Calculations on BaPBr [No. 9] with DFT-r2SCAN (remark: doubtful) yield a harmonic mean of the directional hole effective masses of 1.155 m₀.
Calculations on Ti$_4$Al$_2$BiSb [No. 47] (m/n superlattice, m = 1, n = 1) with DFT (LDA) yield a density of states N(E) averaged over approximately E$_F$ ± 0.4 eV of 0.798 states/eV per atom.
Calculations on Zr$_3$CN [No. 148] with PET-OMat-S (machine-learned potential) yield an arithmetic mean of the Voigt and Reuss shear moduli of 94.99 GPa, a Young's modulus (Voigt–Reuss–Hill average) of 241.7 GPa, a C11 of 298.7 GPa, a C12 of 117.3 GPa, a C13 of 109.2 GPa and a C33 of 324.2 GPa.
Calculations on Bi$_2$ScAlO$_6$ [No. 146] (m/n superlattice, m = 1, n = 1) with DFT-PBEsol yield a maximum phonon frequency at Γ (simulation cell) of 692.8 1/cm.
With DFT-PBE, we obtain for Li2Cu2TiS4 [Cm] (2 + 2 superlattice) (remark: doubtful) a harmonic mean of the directional hole effective masses of 1.863 m₀.
With DFT-PBE, we obtain for TiTaN [No. 65] a unit cell dimension a of 7.009 Å, a b-axis lattice constant of 7.248 Å, a c lattice constant of 3.073 Å, a calculated density of 10.33 g/cm³, an average distance from each atom to its closest neighbor of 2.083 Å and an avg. distance from N to its 6 NNs of 2.117 Å.
Calculations on a freestanding sheet of InGaSTe with DFT-HSE06 yield a calculated band gap of 2.36 eV.
Calculations on VMoSSeTe$_2$ [No. 156] (m/n superlattice, m = 2, n = 2) with PBE+D3(BJ) yield a calculated density of 6.800 g/cm³, an average distance from each atom to its closest neighbor of 2.527 Å, a unit cell dimension a of 3.363 Å, a c lattice constant of 25.58 Å, an avg. distance from Mo to its 6 NNs of 2.596 Å and an avg. distance from V to its 6 NNs of 2.547 Å.
With PET-MAD-S 1.6 (machine-learned potential), we obtain for PtPdTe4 [P2/m] an average volume per atom of 25.8 Å³/atom.
With DFT-PBE, we obtain for ordered Mg$_{0.5}$Cd$_{0.5}$O [No. 115] (remark: doubtful: it includes the strain energy of another functional's geometry) an E$_f$ of -1.78 eV/atom.
With DFT-PBEsol, we obtain for TaNbCN [Pm] a unit cell dimension a of 5.150 Å, a b-axis lattice constant of 2.852 Å, a c lattice constant of 5.966 Å, a calculated density of 11.36 g/cm³, an average distance from each atom to its closest neighbor of 2.222 Å and a β (conventional cell) of 90.01 °.
Calculations on HfTiZr$_2$N$_4$ [No. 25] (m/n superlattice, m = 1, n = 1) with DFT-PBEsol yield an avg. distance from Ti to its 6 NNs of 2.196 Å.
With DFT-PBEsol, we obtain for CrSiMo$_2$N$_4$ [No. 164] (m/n superlattice, m = 2, n = 2) a density of states N(E) averaged over approximately E$_F$ ± 0.4 eV of 0.479 states/eV per atom.
Calculations on a sheet of PtSe2 with DFT (LDA) yield an ionisation energy of 5.90 eV.
With PBE+D3(BJ), we obtain for a freestanding sheet of TiSeTe a density of states N(E) averaged over approximately E$_F$ ± 0.2 eV of 0.448 states/eV per atom.
With optB88-vdW, we obtain for In$_2$AlGaSb$_2$As$_2$ [No. 7] (m/n superlattice, m = 2, n = 2) (remark: doubtful: it includes the strain energy of another functional's geometry) an E$_f$ of -0.22 eV/atom.